Simulation summary

| compound | space group | theory | result | experiment |
|---|---|---|---|---|
| Ca3SbCl3 | Pm-3m | r2SCAN+rVV10 | density 2.79 g/cm³; energy above competing phases 75 meV/atom; cohesive energy 4.10 eV/atom | - |
| Y<sub>2</sub>O<sub>2</sub>S | P6<sub>3</sub>/mmc | r²SCAN | density 4.86 g/cm³; energy above competing phases 12 meV/atom; cohesive energy 6.88 eV/atom | Y2O2S (P-3m1): density 4.86 g/cm³ |
| Li2NdIn | Fm-3m | r²SCAN | density 5.30 g/cm³; energy above competing phases -62 meV/atom; states at Fermi level 0.21 per eV per atom | - |
| BaCoOS | Cmcm | r²SCAN | density 5.29 g/cm³; energy above competing phases 15 meV/atom; cohesive energy 4.95 eV/atom | - |
| HfGeO<sub>4</sub> | I4<sub>1</sub>/amd | GGA-PBE | density 7.30 g/cm³; energy above competing phases 2 meV/atom; cohesive energy 6.31 eV/atom | - |
| zincblende CuCl | F-43m | r²SCAN | density 4.28 g/cm³; cohesive energy 3.15 eV/atom | density 4.136 g/cm³ (zincblende), cohesive energy 143 kcal/mol (four-coordinate structure) |
| MoPtAl<sub>6</sub> | Pmn2<sub>1</sub> | r²SCAN | density 5.08 g/cm³; cohesive energy 4.44 eV/atom | - |
| NbMo3O11 | Cm | r²SCAN | density 4.51 g/cm³; energy above competing phases 55 meV/atom; cohesive energy 5.87 eV/atom; states at Fermi level 0.10 per eV per atom | - |
| Gd<sub>7</sub>FeI<sub>12</sub> | R-3 | r2SCAN+rVV10 | density 6.10 g/cm³; cohesive energy 3.99 eV/atom | - |
| VOF<sub>3</sub> | P4<sub>2</sub>nm | r2SCAN+D4 | density 3.25 g/cm³; energy above competing phases -30 meV/atom | VOF3 (phase not stated): density 2.459 g/cm³ (293 K, pycnometry) |
| LaPtAsO<sub>6</sub> | P312 | r²SCAN | density 7.18 g/cm³; energy above competing phases 54 meV/atom; cohesive energy 5.17 eV/atom | - |
| TiFe<sub>3</sub>Co<sub>4</sub> | P4/mmm | r²SCAN | density 7.87 g/cm³; energy above competing phases 26 meV/atom; cohesive energy 4.94 eV/atom; states at Fermi level 0.36 per eV per atom | - |